PET-OMat-S (machine-learned potential) gives CaZrBi₂ (R-3m, rhombohedral) a VRH shear modulus G of 19.67 GPa, a Young's modulus E in the Hill approximation of 51.87 GPa, an elastic modulus C11 of 70.02 GPa, an elastic modulus C12 of 28.39 GPa, an elastic modulus C13 of 42.27 GPa and an elastic modulus C33 of 63.69 GPa.
PET-MAD-S 1.6 (machine-learned potential) gives CsHgBrICl (P2₁/m, monoclinic) a VRH shear modulus G of 3.46 GPa, a Young's modulus E in the Hill approximation of 8.84 GPa, a highest zone-center phonon frequency of the computed cell of 235.7 cm⁻¹, a Poisson's ratio from the Hill-averaged bulk and shear moduli of 0.279, a speed of sound (longitudinal, polycrystalline) of 1.596 km s⁻¹ and an aggregate shear-wave velocity VS of 0.884 km s⁻¹.
GFN1-xTB (tight binding) predicts that Al3Ga2PAs4 (Imm2) has a VRH shear modulus G of 30.72 GPa, a Young's modulus E in the Hill approximation of 79.46 GPa, a Poisson's ratio from the Hill-averaged bulk and shear moduli of 0.293, a Vickers hardness (empirical model) of 4.638 GPa, a speed of sound (longitudinal, polycrystalline) of 5.065 km s⁻¹ and an aggregate shear-wave velocity VS of 2.739 km s⁻¹.
PET-OMat-S (machine-learned potential) predicts that Ba2InAl3 (Cm) has a VRH shear modulus G of 27.25 GPa, a Young's modulus E in the Hill approximation of 64.77 GPa, a Poisson's ratio from the Hill-averaged bulk and shear moduli of 0.189, a speed of sound (longitudinal, polycrystalline) of 3.978 km s⁻¹, an aggregate shear-wave velocity VS of 2.465 km s⁻¹ and a ΘD (elastic) of 263.3 K.
PET-OMAD-S (machine-learned potential) gives CsCaAs (P4/nmm, tetragonal) a VRH shear modulus G of 11.93 GPa, a Young's modulus E in the Hill approximation of 30.26 GPa, an elastic modulus C11 of 44.50 GPa, an elastic modulus C12 of 8.20 GPa, an elastic modulus C13 of 14.10 GPa and an elastic modulus C33 of 34.12 GPa.
PET-OMat-S (machine-learned potential) predicts that Rb₂H₂Te (C2/c, monoclinic) has a VRH shear modulus G of 6.87 GPa, a Young's modulus E in the Hill approximation of 16.99 GPa, a Poisson's ratio from the Hill-averaged bulk and shear moduli of 0.236, a speed of sound (longitudinal, polycrystalline) of 2.523 km s⁻¹, an aggregate shear-wave velocity VS of 1.483 km s⁻¹ and a ΘD (elastic) of 154.2 K.
PBEsol gives In₃Al₂SbAs₄ (R3m, rhombohedral) a VRH shear modulus G of 27.11 GPa, a Young's modulus E in the Hill approximation of 70.19 GPa, an elastic modulus C11 of 96.58 GPa, an elastic modulus C12 of 39.10 GPa, an elastic modulus C13 of 32.86 GPa and an elastic modulus C33 of 110.3 GPa.
r2SCAN predicts that In2Si2O7 (C2/m) has a VRH shear modulus G of 69.45 GPa, a Young's modulus E in the Hill approximation of 183.6 GPa, a Poisson's ratio from the Hill-averaged bulk and shear moduli of 0.322, a speed of sound (longitudinal, polycrystalline) of 7.273 km s⁻¹, an aggregate shear-wave velocity VS of 3.731 km s⁻¹ and a ΘD (elastic) of 542.9 K.
SevenNet-0+D3(BJ) (machine-learned potential) predicts that BaCdSe2O6 (R-3) has a VRH shear modulus G of 19.39 GPa, a Young's modulus E in the Hill approximation of 52.26 GPa, an elastic modulus C11 of 105.6 GPa, an elastic modulus C12 of 57.96 GPa, an elastic modulus C13 of 43.67 GPa and an elastic modulus C33 of 55.12 GPa.
SevenNet-0 (machine-learned potential) gives In₃BiO₇ (Cmcm, orthorhombic) a VRH shear modulus G of 46.68 GPa, a Young's modulus E in the Hill approximation of 127.0 GPa, a highest zone-center phonon frequency of the computed cell of 700.9 cm⁻¹, a Poisson's ratio from the Hill-averaged bulk and shear moduli of 0.360, a speed of sound (longitudinal, polycrystalline) of 5.346 km s⁻¹ and an aggregate shear-wave velocity VS of 2.497 km s⁻¹.
SevenNet-l3i5 (machine-learned potential) gives Ti₆ZrMoC₄ (R3m, rhombohedral) a VRH shear modulus G of 59.06 GPa, a Young's modulus E in the Hill approximation of 153.9 GPa, an elastic modulus C11 of 208.1 GPa, an elastic modulus C12 of 97.10 GPa, an elastic modulus C13 of 82.13 GPa and an elastic modulus C33 of 231.7 GPa.
PET-OMAD-S (machine-learned potential) gives HfNb₂Al (P4/mmm, tetragonal) a VRH shear modulus G of 51.45 GPa, a Young's modulus E in the Hill approximation of 135.7 GPa, an elastic modulus C11 of 168.5 GPa, an elastic modulus C12 of 128.4 GPa, an elastic modulus C13 of 75.99 GPa and an elastic modulus C33 of 221.6 GPa.
PET-MAD-S 1.6+D3(BJ) (machine-learned potential) predicts that Ga6AsP3Sb2 (P1) has a VRH shear modulus G of 40.90 GPa, a Young's modulus E in the Hill approximation of 101.9 GPa, a Poisson's ratio from the Hill-averaged bulk and shear moduli of 0.246, a Vickers hardness (empirical model) of 6.176 GPa, a speed of sound (longitudinal, polycrystalline) of 4.916 km s⁻¹ and an aggregate shear-wave velocity VS of 2.854 km s⁻¹.
MACE-MPA-0 (machine-learned potential) predicts that Ta₄V₄Al₃Sn (P2/m, monoclinic) has a VRH shear modulus G of 77.28 GPa, a Young's modulus E in the Hill approximation of 189.3 GPa, a highest zone-center phonon frequency of the computed cell of 440.2 cm⁻¹, a mixing enthalpy with respect to Imma TaVSn and Imma TaVAl of -12.98 meV atom⁻¹, a Poisson's ratio from the Hill-averaged bulk and shear moduli of 0.225 and a speed of sound (longitudinal, polycrystalline) of 4.783 km s⁻¹.
rVV10 predicts that Zr₂GeS₅Te (Cm, monoclinic) has a VRH shear modulus G of 15.07 GPa, a Young's modulus E in the Hill approximation of 38.63 GPa, a highest zone-center phonon frequency of the computed cell of 353.6 cm⁻¹, a mixing enthalpy with respect to P31m Ge₃S₅Te and P31m Zr₃S₅Te of 21.05 meV atom⁻¹ and a Poisson's ratio from the Hill-averaged bulk and shear moduli of 0.281.
SevenNet-l3i5 (machine-learned potential) gives Au₃Ag₂ (C2/m, monoclinic) a VRH shear modulus G of 17.63 GPa, a Young's modulus E in the Hill approximation of 50.36 GPa, a Poisson's ratio from the Hill-averaged bulk and shear moduli of 0.428, a speed of sound (longitudinal, polycrystalline) of 3.080 km s⁻¹, an aggregate shear-wave velocity VS of 1.091 km s⁻¹ and a ΘD (elastic) of 140.6 K.
MACE-MPA-0+D3(BJ) (machine-learned potential) predicts that NaAgAl₂S₄ (I-4, tetragonal) has a VRH shear modulus G of 16.07 GPa, a Young's modulus E in the Hill approximation of 43.90 GPa, an elastic modulus C11 of 88.25 GPa, an elastic modulus C12 of 47.97 GPa, an elastic modulus C13 of 48.43 GPa and an elastic modulus C33 of 51.70 GPa.
MACE-MPA-0 (machine-learned potential) gives SrCaY₄Ag₄Au₂ (Imm2, orthorhombic) a VRH shear modulus G of 24.58 GPa, a Young's modulus E in the Hill approximation of 63.38 GPa, a highest zone-center phonon frequency of the computed cell of 151.0 cm⁻¹, a mixing enthalpy with respect to I4mm CaY₂Ag₂Au and I4mm SrY₂Ag₂Au of 2.251 meV atom⁻¹, a Poisson's ratio from the Hill-averaged bulk and shear moduli of 0.289 and a speed of sound (longitudinal, polycrystalline) of 3.392 km s⁻¹.
EAM (force field) predicts that CoNi₅ (P-62m, hexagonal) has a VRH shear modulus G of 72.40 GPa, a Young's modulus E in the Hill approximation of 189.1 GPa, an elastic modulus C11 of 296.2 GPa, an elastic modulus C12 of 141.8 GPa, an elastic modulus C13 of 84.18 GPa and an elastic modulus C33 of 263.7 GPa.
PET-OMAD-S (machine-learned potential) gives Sc₆ZnGeN₈ (P-42m, tetragonal) a VRH shear modulus G of 45.00 GPa, a Young's modulus E in the Hill approximation of 122.2 GPa, an elastic modulus C11 of 185.7 GPa, an elastic modulus C12 of 123.5 GPa, an elastic modulus C13 of 124.4 GPa and an elastic modulus C33 of 179.1 GPa.
PBEsol gives KF₃ (R-3m, rhombohedral) a VRH shear modulus G of 11.64 GPa, a Young's modulus E in the Hill approximation of 30.40 GPa, an elastic modulus C11 of 42.59 GPa, an elastic modulus C12 of 19.01 GPa and an elastic modulus C13 of 8.72 GPa.
MACE-MPA-0 (machine-learned potential) gives CGe4Si (P3m1) a VRH shear modulus G of 29.83 GPa, a Young's modulus E in the Hill approximation of 79.72 GPa, an elastic modulus C11 of 117.4 GPa, an elastic modulus C12 of 60.86 GPa, an elastic modulus C13 of 55.80 GPa and an elastic modulus C33 of 154.1 GPa.
PET-OMat-S (machine-learned potential) predicts that Zn₃CdS₂Se₂ (Cm, monoclinic) has a VRH shear modulus G of 24.71 GPa, a Young's modulus E in the Hill approximation of 64.87 GPa, a highest zone-center phonon frequency of the computed cell of 289.7 cm⁻¹, a mixing enthalpy with respect to Cm Cd₂SSe and Cm Zn₂SSe of 8.719 meV atom⁻¹, a Poisson's ratio from the Hill-averaged bulk and shear moduli of 0.312 and a speed of sound (longitudinal, polycrystalline) of 4.383 km s⁻¹.
PET-MAD-S 1.6 (machine-learned potential) predicts that RbK₂F₃ (Immm, orthorhombic) has a VRH shear modulus G of 10.65 GPa, a Young's modulus E in the Hill approximation of 28.30 GPa, a Poisson's ratio from the Hill-averaged bulk and shear moduli of 0.328, a speed of sound (longitudinal, polycrystalline) of 3.782 km s⁻¹, an aggregate shear-wave velocity VS of 1.912 km s⁻¹ and a ΘD (elastic) of 231.4 K.